First-principles data

Sc$_{4}$BiSb$_{2}$ (I$\bar{4}$2d), Ge at the Sb position, substituted fraction x = 1/8
functional: r2SCAN+SOC
remark: doubtful: it includes the strain energy of another functional's geometry
substitution energy: 0.29 eV

NiAuIn$_{2}$(10$\bar{1}$0) surface (P$\bar{3}$m1), 10.8 Å thick film
functional: r2SCAN meta-GGA
work function: 4.01 eV

Ga7P3As3Sb (Cm), neutral As interstitial, 42-atom cell, from the pure elements
functional: TM
remark: doubtful: it includes the strain energy of another functional's geometry
formation energy: 2.34 eV

BeZnTe$_{2}$(010) surface (Pmc2$_{1}$), 21.4 Å thick film
functional: WC
ionization potential: 5.05 eV

MnFeGe(010) surface (Pmmn), 7.5 Å thick film
functional: mBEEF
remark: doubtful: it includes the strain energy of another functional's geometry
surface energy: 1.72 J/m²

CaPdSn$_{2}$ (Cmcm)
functional: SOGGA
density of states within about 0.4 eV of the Fermi level: 0.364 states/eV per atom

Ba$_{2}$Au$_{6}$ZnGa (R$\bar{3}$m), Al at the Ga position, substituted fraction x = 1/4
functional: r2SCAN meta-GGA
lattice constant a: 6.886 Å
lattice constant c: 17.81 Å
mean distance from the doped site to its 6 nearest neighbours: 2.511 Å
change in volume per atom: -0.038 %

ordered Hg$_{0.25}$Zn$_{0.75}$Se (P3m1), neutral vacancy on the Zn sublattice (site 2 of 3), 32-atom simulation cell
functional: r2SCAN meta-GGA
mean outward shift of the defect site's first shell of neighbours: -0.080 Å
largest shift of a host atom: 0.132 Å

9R-BaRuO3 (R-3m), Y substituting for Ba (site 2 of 2), 1 in 6
functional: r2SCAN+SOC
remark: doubtful: it includes the strain energy of another functional's geometry
substitution energy: -0.48 eV

Ba2Ir2BGe2 (C2/m), (010) surface, 10.7 Å film
functional: r2SCAN+SOC
work function: 3.45 eV

Rh$_{8}$Al(110) surface (I4/mmm), 11.3 Å thick film
functional: r2SCAN meta-GGA
density of states within about 0.2 eV of the Fermi level: 1.357 states/eV per atom

Ag$_{5}$Al, thin film exposing the (11$\bar{2}$0) face, roughly 9 Å in thickness, corresponding to a {110} face of the cubic parent
functional: DFT (PBEsol)
density of states within about 0.2 eV of the Fermi level: 0.372 states/eV per atom

Ti$_{2}$In$_{5}$, thin film exposing the (100) face, t ≈ 10 Å, outermost In atoms replaced with Zn
functional: HSE06 hybrid DFT
remark: doubtful
work function: 3.81 eV

SiTe$_{2}$ (C2/c), B at the Si position, substituted fraction x = 1/12
functional: BEEF-vdW
theoretical gap between filled and empty levels: 0.000 eV

Cs2InBiI6 (R3)
functional: AM05
remark: doubtful: it includes the strain energy of another functional's geometry
formation energy: -1.00 eV per atom

Bi$_{3}$SbP$_{4}$S$_{4}$ (P1)
functional: rVV10
volume: 27.3 Å³ per atom

La$_{4}$PoTe$_{3}$ (Pm$\bar{3}$m), Bi at the Po position, substituted fraction x = 1/4
functional: r2SCAN meta-GGA
lattice constant a: 6.536 Å
mean distance from the doped site to its 6 nearest neighbours: 3.227 Å
change in volume per atom: 0.119 %

PdCuZn2 (P4/mmm), Ag substituting for Pd, 1 in 8
functional: DFT-LDA
remark: doubtful: it includes the strain energy of another functional's geometry
substitution energy: 1.21 eV

Cr$_{3}$Fe (R$\bar{3}$m)
functional: MS1
density of states within about 0.2 eV of the Fermi level: 0.839 states/eV per atom
mean Fermi velocity: 4.015 10⁵ m/s
spin polarisation near the Fermi level: 29.55 %
largest spin moment on one atom: 1.768 μB

K3Na3BiSb (Cm)
functional: PET-OMat-S (machine-learned potential)
transverse speed of sound in a polycrystal: 1.521 km/s
elastic Debye temperature: 150.6 K

Nb2Si (I4/mcm), (101) surface, 7.8 Å film
functional: HSE12s
remark: doubtful: it includes the strain energy of another functional's geometry
surface energy: 2.63 J/m²

Ba$_{4}$SO$_{3}$ (P$\bar{4}$3m)
functional: DFT (PBEsol)
remark: doubtful
hole mass (harmonic mean over directions): 3.179 m_e

CrPdP(10$\bar{1}$0) surface (P$\bar{6}$2m), 21.9 Å thick film
functional: HISS
remark: doubtful: it includes the strain energy of another functional's geometry
surface energy: 1.27 J/m²

HgPo(10$\bar{1}$0) surface (P3$_{1}$21), 5.3 Å thick film
functional: DFT (PBEsol)
theoretical band gap: 0.53 eV